First-principles data

Hg2Mo3IBr7 (space group P-1) by r2SCAN+rVV10 -> E_form -0.62 eV per atom
rhombohedral strontium bismuth oxide Sr₃Bi₂O₆ (space group No. 148) by r²SCAN -> E_form -2.23 eV per atom
MgV2O4(OH)2 (space group Pnma) by r²SCAN -> E_form -2.29 eV per atom
SrAu4Zn2 (space group I4/mmm) by r²SCAN -> E_form -0.47 eV per atom
tetragonal tin silicide SnSi₉ (space group No. 82) by r²SCAN -> E_form 0.04 eV per atom
alarsite (aluminum orthoarsenate) by r²SCAN -> E_form -2.17 eV per atom [observed: formation enthalpy = -1431.1 kJ/mol, or -2.4721 eV/atom (298.15 K)]
monoclinic bismuth indium fluoride BiInF₈ (space group No. 14) by HSE06+D3 -> E_form -2.13 eV per atom
monoclinic Hf₇Sr₁₆GeO₃₂ (space group No. 10), nonmagnetic calculation by PBE0 -> E_form -3.17 eV per atom